non-crystalline In–Ga–Zn oxide with [In]:[Ga]:[Zn] = 1:1:2, O atom (neighbours Zn at 2.01 Å (which has 4 O), Zn at 2.07 Å (4 O), In at 2.10 Å (4 O), In at 2.11 Å (5 O); 3.06 Å from the defect) at an O vacancy (charge +1; the missing O was bonded to 1 In and 3 Zn; nearest metals Zn at 1.9 Å, In at 1.9 Å, Zn at 2.3 Å, Zn at 2.5 Å and Zn at 3.5 Å)
functional: LAK on r²SCAN geometries
remark: not checked against measurements; a learned potential made the glass; this form is never the stable one in HSE06
isotropic ¹⁷O hyperfine constant a_iso: -55.0 MHz
smallest-magnitude principal component of the oxygen-17 hyperfine interaction: -41.4 MHz
¹⁷O hyperfine coupling Ayy (intermediate-magnitude principal value): -41.6 MHz
principal ¹⁷O HFCC (largest in magnitude): -82.1 MHz

cubic ZnTe (F4̄3m), pair made of N substituting for Te and H in an interstitial position (N_Te–Hᵢ), charge state 0, C_3v symmetry
functional: HSE06 at r²SCAN's lattice
H–N bond length at the defect (64-site supercell, single k-point): 1.022 Å